Simulation summary

We ran r2SCAN+rVV10 on a short-circuited TiC(111)/ZnO(0001)/TiC(111) capacitor with a wurtzite film and C-terminated electrodes (8 cation planes thick, rock-salt TiC strained to fit the film, abrupt single-domain model, at the interface that the polarization points toward) (remark: not checked against measurements; the electrode is strained by up to 5.7%; an electrode reconstructed) and found that its out-of-plane separation Δz between the film's outermost cations and the electrode's terminating plane is 2.03 angstrom, its buckling of the interfacial electrode plane is 0.00 angstrom, its Bader charge summed over the near half of the electrode, per interface area is -1.95 e/nm², its mean Bader charge on the outermost oxygen atoms of the film is -1.27 e and its z(outermost O) − z(outermost cations) in the film (z pointing outward) is -0.67 angstrom.
We ran r2SCAN+rVV10 on an MFM capacitor at V = 0 (film: Pca21 Hf<sub>0.5</sub>Zr<sub>0.5</sub>O<sub>2</sub> (001), both electrodes: TaN (111) with Ta termination) (8 cation planes thick, ordered alloy, rock-salt TaN strained to fit the film, abrupt single-domain model, polarization counted from cubic fluorite, with 1/2 O added and 1/2 H added for each outermost cation at its top interface, polarized toward the top interface, at the interface that the polarization points away from) (remark: not checked against measurements; an electrode reconstructed) and found that its out-of-plane separation Δz between the film's outermost cations and the electrode's terminating plane is 2.81 angstrom, its buckling of the interfacial electrode plane is 0.10 angstrom, its Bader charge summed over the near half of the electrode, per interface area is 5.13 e/nm², its mean Bader charge on the outermost oxygen atoms of the film is -1.35 e and its z(outermost O) − z(outermost cations) in the film (z pointing outward) is 1.57 angstrom.
We ran r2SCAN+rVV10 on an MFM capacitor at V = 0 (film: Pca21 ZrO<sub>2</sub> (001), both electrodes: TiB<sub>2</sub> (0001) with Ti termination) (8 cation planes thick, AlB2-type TiB2 strained to fit the film, abrupt single-domain model, polarization counted from cubic fluorite, at the interface that the polarization points toward) (remark: not checked against measurements; the film became distorted at an interface; the film reconstructed here) and found that its out-of-plane separation Δz between the film's outermost cations and the electrode's terminating plane is 2.66 angstrom, its buckling of the interfacial electrode plane is 0.15 angstrom, its Bader charge summed over the near half of the electrode, per interface area is 5.66 e/nm², its mean Bader charge on the outermost oxygen atoms of the film is -1.40 e and its z(outermost O) − z(outermost cations) in the film (z pointing outward) is 1.52 angstrom.
When a shorted capacitor of polar (Pca21) Hf0.5Zr0.5O2 (111) between Ir(111) electrodes (6 cation planes thick, ordered alloy, fcc Ir strained to fit the film, abrupt single-domain model, polarization counted from cubic fluorite, with 1/2 O added and 1/2 H added for each outermost cation at its top interface, polarized away from the top interface, at the interface that the polarization points toward) is calculated with r2SCAN+rVV10 (remark: not checked against measurements), the out-of-plane separation Δz between the film's outermost cations and the electrode's terminating plane is 2.79 angstrom, the buckling of the interfacial electrode plane is 0.17 angstrom, the Bader charge summed over the near half of the electrode, per interface area is -1.27 e/nm², the mean Bader charge on the outermost oxygen atoms of the film is -1.24 e and the z(outermost O) − z(outermost cations) in the film (z pointing outward) is 0.80 angstrom.
When (111)-oriented polar orthorhombic HfO<sub>2</sub> (space group Pca2_1) between short-circuited (0001)-oriented ruthenium electrodes (8 cation planes thick, hcp Ru strained to fit the film, abrupt single-domain model, polarization counted from cubic fluorite, at the interface that the polarization points toward) is calculated with r2SCAN+rVV10 (remark: not checked against measurements), the out-of-plane separation Δz between the film's outermost cations and the electrode's terminating plane is 2.80 angstrom, the buckling of the interfacial electrode plane is 0.16 angstrom, the Bader charge summed over the near half of the electrode, per interface area is -0.78 e/nm², the mean Bader charge on the outermost oxygen atoms of the film is -1.27 e and the z(outermost O) − z(outermost cations) in the film (z pointing outward) is 0.79 angstrom.
We ran r2SCAN+rVV10 on an MFM capacitor at V = 0 (film: Pca21 Hf<sub>0.5</sub>Zr<sub>0.5</sub>O<sub>2</sub> (001), both electrodes: IrO<sub>2</sub> (100) with O termination) (8 cation planes thick, ordered alloy, rutile IrO2 strained to fit the film, abrupt single-domain model, polarization counted from cubic fluorite, with 1 O removed for each outermost cation at its top interface, polarized toward the top interface, at the interface that the polarization points away from) (remark: not checked against measurements; some inner layers became tetragonal or distorted; an electrode reconstructed; the film reconstructed here) and found that its out-of-plane separation Δz between the film's outermost cations and the electrode's terminating plane is 1.70 angstrom, its buckling of the interfacial electrode plane is 0.35 angstrom, its Bader charge summed over the near half of the electrode, per interface area is -0.89 e/nm², its mean Bader charge on the outermost oxygen atoms of the film is -1.09 e and its z(outermost O) − z(outermost cations) in the film (z pointing outward) is 1.48 angstrom.
We ran r2SCAN+rVV10 on a metal–ferroelectric–metal stack (P4mm KNbO<sub>3</sub> (001) film, VN (001) electrodes, short-circuited) (16 cation planes thick, ending in NbO2 below and KO above, rock-salt VN strained to fit the film, started as one domain, polarized toward the top interface, polarity named as it started, at the interface that the polarization points toward) (remark: not checked against measurements; the film split into two opposed domains, so its polarization and field are only means) and found that its out-of-plane separation Δz between the film's outermost cations and the electrode's terminating plane is 2.64 angstrom, its buckling of the interfacial electrode plane is 0.82 angstrom, its Bader charge summed over the near half of the electrode, per interface area is 3.39 e/nm², its mean Bader charge on the outermost oxygen atoms of the film is -1.08 e and its z(outermost O) − z(outermost cations) in the film (z pointing outward) is 0.48 angstrom.
We ran r2SCAN+rVV10 on a short-circuited Rh(111)/Hf<sub>0.5</sub>Zr<sub>0.5</sub>O<sub>2</sub>(111)/Rh(111) capacitor with the film in the ferroelectric Pca2_1 phase (6 cation planes thick, ordered alloy, fcc Rh strained to fit the film, abrupt single-domain model, polarization counted from cubic fluorite, with 1/2 O removed and 1/2 N added for each outermost cation at its top interface, polarized away from the top interface, at the interface that the polarization points toward) (remark: not checked against measurements) and found that its out-of-plane separation Δz between the film's outermost cations and the electrode's terminating plane is 2.73 angstrom, its buckling of the interfacial electrode plane is 0.17 angstrom, its Bader charge summed over the near half of the electrode, per interface area is -1.15 e/nm², its mean Bader charge on the outermost oxygen atoms of the film is -1.25 e and its z(outermost O) − z(outermost cations) in the film (z pointing outward) is 0.77 angstrom.
We ran r2SCAN+rVV10 on a wurtzite Al<sub>0.67</sub>Sc<sub>0.33</sub>N(0001) thin-film capacitor with its top and bottom Pt(111) electrodes shorted together (8 cation planes thick, ordered alloy with zigzag chains of the rarer cation, fcc Pt strained to fit the film, single domain, with 1/3 O added for each outermost cation at its top interface, polarized away from the top interface, at the interface that the polarization points toward) (remark: not checked against measurements; an interface reacted) and found that its out-of-plane separation Δz between the film's outermost cations and the electrode's terminating plane is 2.41 angstrom, its buckling of the interfacial electrode plane is 0.10 angstrom, its Bader charge summed over the near half of the electrode, per interface area is -5.38 e/nm², its mean Bader charge on the outermost nitrogen atoms of the film is -2.18 e and its z(outermost N) − z(outermost cations) in the film (z pointing outward) is -0.47 angstrom.
We ran r2SCAN+rVV10 on a short-circuited TiN(111)/Al<sub>0.67</sub>Sc<sub>0.33</sub>N(0001)/TiN(111) capacitor with a wurtzite film and Ti-terminated electrodes (8 cation planes thick, ordered alloy with zigzag chains of the rarer cation, rock-salt TiN strained to fit the film, abrupt single-domain model, with Sc in place of all the outermost cations at its top interface, polarized toward the top interface, at the interface that the polarization points toward) (remark: not checked against measurements; the electrode is strained by up to 5.6%; the film reconstructed here) and found that its out-of-plane separation Δz between the film's outermost cations and the electrode's terminating plane is 2.80 angstrom, its buckling of the interfacial electrode plane is 0.06 angstrom, its Bader charge summed over the near half of the electrode, per interface area is 1.48 e/nm², its mean Bader charge on the outermost nitrogen atoms of the film is -1.92 e and its z(outermost N) − z(outermost cations) in the film (z pointing outward) is 1.39 angstrom.
When a short-circuited HfN(111)/Zn<sub>0.67</sub>Mg<sub>0.33</sub>O(0001)/HfN(111) capacitor with a wurtzite film and N-terminated electrodes (ordered-alloy slab of 8 cation planes, minority cations forming zigzag chains, NaCl-structure HfN strained to fit the slab, abrupt single-domain approximation, interface where the polarization points out of the slab) is calculated with r2SCAN+rVV10 (remark: not checked against measurements; an electrode reconstructed), the out-of-plane separation Δz between the film's outermost cations and the electrode's terminating plane is 2.04 angstrom, the buckling of the interfacial electrode plane is 0.00 angstrom, the Bader charge summed over the near half of the electrode, per interface area is -3.40 e/nm², the mean Bader charge on the outermost oxygen atoms of the film is -1.41 e and the z(outermost O) − z(outermost cations) in the film (z pointing outward) is -0.59 angstrom.
We ran r2SCAN+rVV10 on a wurtzite AlN(0001) thin-film capacitor with its top and bottom Pt(111) electrodes shorted together (8 cation planes thick, fcc Pt strained to fit the film, abrupt single-domain model, with 1/3 N removed and 1/3 O added for each outermost cation at its top interface, polarized away from the top interface, at the interface that the polarization points toward) (remark: not checked against measurements; an electrode reconstructed) and found that its out-of-plane separation Δz between the film's outermost cations and the electrode's terminating plane is 2.35 angstrom, its buckling of the interfacial electrode plane is 0.11 angstrom, its Bader charge summed over the near half of the electrode, per interface area is -6.91 e/nm², its mean Bader charge on the outermost nitrogen atoms of the film is -2.35 e and its z(outermost N) − z(outermost cations) in the film (z pointing outward) is -0.62 angstrom.